Computed values

orthorhombic WIrO4 (Cmmm), Ta at the W position (Ta_W), site fraction 1/4; PBE; near-Fermi-level density of states (DOS, window half-width ≈ 0.4 eV): 0.275 states/eV per atom